First-principles data

formula & case & theory & remark & initial-state O 1s core-level shift (CLS) from the mean O binding energy in the defect-free film [eV] & initial-state contribution to the O 1s binding energy shift, referenced to the same atom with no defect present [eV] \\
\hline
amorphous InGaZnO4 of low density (5.24 g/cm³) & O atom (bonded to 2 Ga and 1 Zn; 2.85 Å from the defect) at an O vacancy holding one H (charge -1; as H on metal; the missing O was bonded to 2 Ga and 1 Zn; nearest metals Ga at 2.0 Å, Ga at 2.2 Å, In at 2.6 Å, Zn at 2.6 Å and Ga at 3.3 Å) & r2SCAN & not checked against measurements; a learned potential made the glass; it may ionize in a larger cell; metals trap two of the electrons, and in HSE06 such forms are almost never as stable as charge +1; without the cell's charged background, about 0.2 eV higher per unit of positive charge; with the core hole its sign may differ & -0.18 & 0.17 \\